{"compound": "hydroxylated monoclinic HfO₂ (1̄11) facet with 2.3 terminal OH and 2.3 μ-OH groups per nm²", "system": "C atom (in C8H24N4Ta; bonded to 3 H and N; one of 8 alike) of the adsorbed product of the step O-H* + Ta(NMe2)5 → O-Ta(NMe2)4* + HNMe2, surface coverage 0.76 nm⁻²", "method": "r2SCAN on r2SCAN+rVV10 geometries", "remark": "the product may have lower forms", "C Bader charge (ground state) [e]": 0.39, "Bader atomic charge q(C) in the core-hole final state, hole charge counted [e]": -0.73, "ΔN_Bader of the adsorbate (core-hole state minus ground state, overestimates charge transfer)": 0.15, "difference between the highest and lowest initial-state C 1s shifts of like atoms [eV]": 0.43}
{"compound": "(101) face of alpha-cristobalite SiO₂ carrying 4.9 hydroxyls per square nanometre as single silanols", "system": "C atom (in CHCuO2; bonded to H, 2 O and Cu) of the adsorbed product of the step O-Cu(hfac)* + HCOOH → O-Cu(O2CH)* + Hhfac (earlier: Cu(hfac)2 binds at O-H and loses hfac as Hhfac), surface coverage 0.61 nm⁻²", "method": "r2SCAN on r2SCAN+rVV10 geometries", "remark": "the product may have lower forms", "C Bader charge (ground state) [e]": 1.65}
{"compound": "clean (001)-oriented C54 TiSi₂ surface", "system": "C atom (in CH3Cl2Si; bonded to 3 H and Si) of reacted SiMeCl3 (split into CH3Cl2Si (on Si and Ti) and Cl (on Ti)), surface coverage 0.64 nm⁻²", "method": "r2SCAN on r2SCAN+rVV10 geometries", "remark": "the thin slab distorts; the surface is metastable, as it has a lower form; other products may be lower", "C Bader charge (ground state) [e]": -0.75}
{"compound": "bare wurtzite ZnO(101̄0) surface", "system": "C atom (in C2H5Zn; bonded to 2 H, C and Zn) of the adsorbed product of the step ZnEt2 → ZnEt* + Et*, surface coverage 0.75 nm⁻²", "method": "r2SCAN on r2SCAN+rVV10 geometries", "remark": "the product may have lower forms", "C Bader charge (ground state) [e]": -0.26, "Bader atomic charge q(C) in the core-hole final state, hole charge counted [e]": -1.10, "ΔN_Bader of the adsorbate (core-hole state minus ground state, overestimates charge transfer)": 0.21}
{"compound": "O(2×2)/Ru(0001) surface with hcp-site O at 1/4 ML coverage", "system": "C atom (bonded to 2 H, N and C; one of 2 alike) of intact adsorbed SiH3(NEt2), surface coverage 0.99 nm⁻²", "method": "r2SCAN on r2SCAN+rVV10 geometries", "remark": "at best metastable, as a reacted form is lower; the hole is probably overscreened in this small cell", "Bader atomic charge q(C) in the core-hole final state, hole charge counted [e]": -0.73, "ΔN_Bader of the adsorbate (core-hole state minus ground state, overestimates charge transfer)": 0.34}
{"compound": "pristine Cu(111)", "system": "C atom (in C6H14N; bonded to H, N and 2 C; one of 2 alike) of the adsorbed product of the step SiH3(NiPr2) → SiH3* + NiPr2*, surface coverage 1.14 nm⁻²", "method": "r2SCAN on r2SCAN+rVV10 geometries", "remark": "the product may have lower forms", "C Bader charge (ground state) [e]": 0.34, "Bader atomic charge q(C) in the core-hole final state, hole charge counted [e]": -0.71, "ΔN_Bader of the adsorbate (core-hole state minus ground state, overestimates charge transfer)": 0.57}
{"compound": "hydroxylated α-Al₂O₃(0001) (15.3 bridging OH/nm²)", "system": "C atom (in a molecule with no bond to the surface; bonded to H, O and C) of intact adsorbed benzaldehyde, surface coverage 0.73 nm⁻²", "method": "r2SCAN on r2SCAN+rVV10 geometries", "remark": "less sure, as electrons probably drifted into a level that the hole pulls down", "Bader atomic charge q(C) in the core-hole final state, hole charge counted [e]": -0.15, "ΔN_Bader of the adsorbate (core-hole state minus ground state, overestimates charge transfer)": 0.35}
{"compound": "β-Si3N4(0001) with 6.0 NH2 and 6.0 NH per nm²", "system": "C atom (in a molecule with no bond to the surface; bonded to 3 H and N; one of 4 alike) of intact adsorbed Zr(NEtMe)4, coverage 0.67 per nm²", "method": "r2SCAN on r2SCAN+rVV10 geometries", "C Bader charge (ground state) [e]": 0.40, "Bader atomic charge q(C) in the core-hole final state, hole charge counted [e]": -0.76, "ΔN_Bader of the adsorbate (core-hole state minus ground state, overestimates charge transfer)": 0.06, "difference between the highest and lowest initial-state C 1s shifts of like atoms [eV]": 0.24}
{"compound": "4H-silicon carbide", "system": "Coᵢ center, 4H, q = -1", "method": "r2SCAN", "mean Bader charge per atom for 4 C atoms lying 2.0 Å from the defect center [e]": -2.67, "mean Bader charge per atom for 6 Si atoms lying 2.2 Å from the defect center [e]": 2.66, "mean Bader charge per atom for 5 C atoms lying 3.6 Å from the defect center [e]": -2.74, "mean Bader charge per atom for 4 Si atoms lying 3.8 Å from the defect center [e]": 2.77, "Bader atomic charge at a single C site (distance to defect centre: 4.8 Å) [e]": -2.75}
{"compound": "0.25 ML O(fcc)/Ir(111)-(2×2)", "system": "C atom (in C4H11NSi; bonded to 2 H, N and C; one of 2 alike) of reacted SiH3(NEt2) (split into C4H11NSi (on Ir and O), OH (with O from the slab, with no bond to the surface) and H (on Ir)), surface coverage 0.98 nm⁻²", "method": "r2SCAN on r2SCAN+rVV10 geometries", "remark": "other products may be lower", "C Bader charge (ground state) [e]": 0.28, "Bader atomic charge q(C) in the core-hole final state, hole charge counted [e]": -0.78, "ΔN_Bader of the adsorbate (core-hole state minus ground state, overestimates charge transfer)": 0.48, "difference between the highest and lowest initial-state C 1s shifts of like atoms [eV]": 0.17}
{"compound": "pristine TiN (100) facet", "system": "C atom (in C10H24N3W; bonded to N and 3 C; one of 2 alike) of the adsorbed product of the step W(NtBu)2(NMe2)2 → W(NtBu)2(NMe2)* + NMe2*, surface coverage 0.86 nm⁻²", "method": "r2SCAN on r2SCAN+rVV10 geometries", "remark": "the product may have lower forms; the hole is probably overscreened in this small cell; a charge-transfer final state, so the main line may lie higher", "Bader atomic charge q(C) in the core-hole final state, hole charge counted [e]": -0.64, "ΔN_Bader of the adsorbate (core-hole state minus ground state, overestimates charge transfer)": 0.73}
{"compound": "adsorbate-free cubic-phase TaN(100) with structural distortion", "system": "C atom (bonded to 3 H and N; one of 4 alike) of intact adsorbed W(NtBu)2(NMe2)2, surface coverage 0.65 nm⁻²", "method": "r2SCAN on r2SCAN+rVV10 geometries", "remark": "the thin slab distorts; the surface is metastable, as it has a lower form; at best metastable, as a reacted form is lower; a bond of the surface opens", "C Bader charge (ground state) [e]": 0.38, "Bader atomic charge q(C) in the core-hole final state, hole charge counted [e]": -0.80, "ΔN_Bader of the adsorbate (core-hole state minus ground state, overestimates charge transfer)": 0.53, "difference between the highest and lowest initial-state C 1s shifts of like atoms [eV]": 0.13}